Simulation summary

According to ωB97M-V//ωB97X-D3(BJ), gaseous BH2(NMe3) (name: dihydrido(trimethylamine)boron) has a B 2p character of the vertically ionized orbital of 84 %, a B 2s character of the vertically ionized orbital of 6 %, a hole-orbital weight outside the occupied free-atom shells (vertical ionization) of 5 % and a r_rms of the orbital vacated on vertical ionisation of 1.6 Å.